## Nb5Se4(100) (I4/m) on top of CaF2(111) (Fm-3m)
r2SCAN+rVV10 with HSE06 band edges results
remark: this method failed a lab check: a barrier's change between two metals on one substrate
Schottky barrier Φn: 2.54 eV
Schottky barrier Φp: 6.96 eV

## Ge(111) with an Au overlayer
r2SCAN with HSE06 band edges results
Schottky barrier Φn: 0.638 eV
Schottky barrier Φp: 0.0146 eV
measured: Au on Ge: Schottky barrier for electrons 0.6 eV (n-type, photoelectric), Schottky barrier for holes 0.07 eV (interface Fermi level relative to valence band maximum)

## Ni(111) on La2O3(0001)
r2SCAN+rVV10 with HSE06 band edges results
Schottky barrier Φn: 1.86 eV

## Sn(101) (I4_1/amd) on top of Ag2SiS3(10-1) (P2_1/c)
r2SCAN+rVV10 with HSE06 band edges results
remark: this method failed a lab check: a barrier's change between two metals on one substrate
Schottky barrier Φn: 0.418 eV
Schottky barrier Φp: 2.09 eV

## ZrSi2(001) (Cmcm) on top of ZnPtF6(01-12) (R-3)
r2SCAN+rVV10 with HSE06 band edges results
remark: this method failed a lab check: a barrier's change between two metals on one substrate
Schottky barrier Φn: 1.67 eV
Schottky barrier Φp: 2.60 eV

## Ag(110) (Fm-3m) on top of Sr2Nb2O7(010) (Cmc2_1)
r2SCAN+rVV10 with HSE06 band edges results
remark: this method failed a lab check: a barrier's change between two metals on one substrate
Schottky barrier Φn: 0.0878 eV
Schottky barrier Φp: 3.96 eV

## Pm-3m MgAu(100) on Pnna GeAsSe(001)
r2SCAN+rVV10 with HSE06 band edges results
remark: this method failed a lab check: a barrier's change between two metals on one substrate
Schottky barrier Φn: 0.857 eV
Schottky barrier Φp: 1.42 eV

## YZn(110) (Pm-3m) on top of CaO2H2(0001) (P-3m1)
r2SCAN+rVV10 with HSE06 band edges results
remark: this method failed a lab check: a barrier's change between two metals on one substrate
Schottky barrier Φn: 0.770 eV
Schottky barrier Φp: 5.37 eV